Computed values

r2SCAN+rVV10 run on zero-bias junction of w-Al₀.₆₇Sc₀.₃₃N(0001) with Ti-terminated TiN(111) on both sides, 8 cation planes thick, ordered alloy with zigzag chains of the rarer cation, rock-salt TiN strained to fit the film, single domain, with Y in place of all the outermost cations at its top interface, polarized toward the top interface, at the interface that the polarization points away from (remark: not checked against measurements; the electrode is strained by up to 5.6%; an interface reacted) finished: distance from the film's outermost cations to the electrode's first plane = 2.46 Å, buckling of the electrode's first plane = 0.08 Å, Bader charge of the nearer half of the electrode = 5.82 e/nm², mean Bader charge of the film's outermost N = -2.18 e, greatest height of the film's N beyond its outermost cations = 0.85 Å